Simulation summary

With BLYP, we obtain for lutetium monosilicide (LuSi) [P21/m] a DOS within ~0.4 eV of E_F of 0.489 states/eV per atom.